- the reaction MoCp2Cl2* → MoCpCl2* + (Cp)* on Mo(110) precovered with 11.4 H per nm², 1.75 nm² cell: rev-vdW-DF2 (remark: DFT didn't follow the whole path) Mo-C separation at the saddle point for the dissociating bond 2.31 Å, magnitude of the imaginary vibrational wavenumber at the saddle point, slab kept rigid 132 cm⁻¹, Bader charge on the adsorbate in the transition state (net) -0.61 e, zero-point energy correction to the forward activation energy -0.05 eV
- reaction Mo(C6H6)* → Mo* + C6H6* on Mo/Si-terminated tetragonal MoSi2(110): rev-vdW-DF2 Mo-C separation at the saddle point for the dissociating bond 4.32 Å, magnitude of the imaginary vibrational wavenumber at the saddle point, slab kept rigid 54 cm⁻¹, Bader charge on the adsorbate in the transition state (net) -0.34 e, zero-point energy correction to the forward activation energy -0.01 eV